First-principles data

r²SCAN run on Mo Σ7 (321)[-111] symmetric tilt GB (bcc) containing Rh, one solute atom per 0.93 nm² (remark: not checked against measurements) finished: free-surface segregation energy, ΔE_seg^FS, relative to substitutional solute in bulk Mo, for the lowest-energy site on either fracture surface (negative = segregation favored) = -1.34 eV